## MnCrO4 [Cmcm]
HSE06 with independent particles results
independent-particle optical dielectric constant from the HSE06 band structure: 5.52
absorption coefficient α at λ = 193 nm from the HSE06 band structure: 63.18 per μm

## tetragonal Ga₂GeTe [I-42d]
HSE06 with independent particles results
independent-particle optical dielectric constant from the HSE06 band structure: 11.41
absorption coefficient α at λ = 248 nm from the HSE06 band structure: 152.84 per μm

## CuPt-ordered GaAlAs2 [R3m]
HSE06 with independent particles results
independent-particle optical dielectric constant from the HSE06 band structure: 8.82
absorption coefficient α at λ = 248 nm from the HSE06 band structure: 157.62 per μm

## Pb7SnTe8 [Fm-3m]
HSE06 with independent particles results
independent-particle optical dielectric constant from the HSE06 band structure: 21.65
absorption coefficient α at λ = 193 nm from the HSE06 band structure: 91.92 per μm

## monoclinic SnSc₂Te₄ [C2/m]
HSE06 with independent particles results
independent-particle optical dielectric constant from the HSE06 band structure: 11.58
absorption coefficient α at λ = 193 nm from the HSE06 band structure: 106.58 per μm

## tetragonal ZnAg₂GeTe₄ [I-4]
HSE06 with independent particles results
independent-particle optical dielectric constant from the HSE06 band structure: 9.00
absorption coefficient α at λ = 248 nm from the HSE06 band structure: 91.82 per μm